Simulation summary

monoclinic HfTeSe₄ in C2/m / rev-vdW-DF2 / CBM effective mass 0.12 m_e